Computed values

## Cs2KYCl6 [Fm-3m]
r2SCAN+rVV10 results
bulk modulus B_0: 21 GPa

## SrPtAl3 [I4mm, #107]
r2SCAN results
bulk modulus B_0: 81 GPa

## Pt4Si [P4/nmm, #129]
r2SCAN results
bulk modulus B_0: 242 GPa